According to r2SCAN+rVV10, silica(001) (I-42d) on orthorhombic ScAlN2(010) [wurtzite (10-10)] has a separation work of 1.75 J/m² and an interfacial dipole of 2.16 eV.
At the r2SCAN+rVV10 level, Pm-3m Ti3AlN(110) on I-43d Sc4C3(110) (remark: this method failed a lab check: work of separation) shows a separation work of 3.49 J/m².
At the r2SCAN+rVV10 level, the interface between sodium(110) and lithium aluminate (100) (remark: this method failed a lab check: a work of adhesion's change between two substrates) shows an ideal work of separation (W_sep) of 0.35 J/m², a work of adhesion (capped at twice the metal surface energy) of 0.35 J/m² and a Young contact angle θY of 72 degrees.
At the r2SCAN+rVV10 level, Fm-3m Rh(100) on Ia-3 In2O3(100) (remark: this method failed a lab check: work of separation) shows a separation work of 1.67 J/m².
According to r2SCAN+rVV10, the interface between platinum(111) and rutile-structured titanium dioxide (110) (remark: this method failed a lab check: a work of adhesion's change between two substrates) has an ideal work of separation (W_sep) of 0.69 J/m², a work of adhesion (capped at twice the metal surface energy) of 0.69 J/m² and a Young contact angle θY of 132 degrees.
According to r2SCAN+rVV10, the interface between potassium(110) and dimolybdenum carbide (101) has an ideal work of separation (W_sep) of 1.00 J/m², a work of adhesion (capped at twice the metal surface energy) of 0.27 J/m² and a Young contact angle θY of 0 degrees.
At the r2SCAN+rVV10 level, rhombohedral bismuth selenide (0001) on cubic silicon(111) shows a separation work of 1.30 J/m² and an interfacial dipole of 0.95 eV.
At the r2SCAN+rVV10 level, orthorhombic hafnium disilicide (010) on cubic germanium(100) (remark: this method failed a lab check: work of separation) shows a separation work of 1.96 J/m².
At the r2SCAN+rVV10 level, tetragonal AlGaAs2(001) [zincblende (100)] on tetragonal Ba3In2O6(001) shows a separation work of 1.36 J/m².
According to r2SCAN+rVV10, C2/m BiSe2(100) on P4/nmm BaZrN2(001) has a separation work of 0.83 J/m².
At the r2SCAN+rVV10 level, R-3m CuRhO2(10-14) on F-43m BAs(110) shows a separation work of 1.52 J/m² and an interfacial dipole of 0.69 eV.
According to r2SCAN+rVV10, tin selenide (100) (Pnma) on tetragonal barium titanate (210) has a separation work of 0.69 J/m² and an interfacial dipole of 1.78 eV.
According to r2SCAN+rVV10, tetragonal niobium arsenide (001) on tetragonal copper dialuminide (110) (remark: the work of separation and contact potential missed their lab checks) has a separation work of 1.77 J/m² and a contact potential difference (CPD) of -0.03 eV.
According to r2SCAN+rVV10, the interface between antimony(0001) and zirconium carbide (110) has an ideal work of separation (W_sep) of 1.61 J/m², a work of adhesion (capped at twice the metal surface energy) of 0.60 J/m² and a Young contact angle θY of 0 degrees.
According to r2SCAN+rVV10, cubic silicon(111) on tetragonal niobium dioxide (101) has a separation work of 1.92 J/m² and an interfacial dipole of 1.04 eV.
At the r2SCAN+rVV10 level, anti-bixbyite magnesium phosphide (110) on cubic YAG(110) shows a separation work of 1.86 J/m² and an interfacial dipole of 1.51 eV.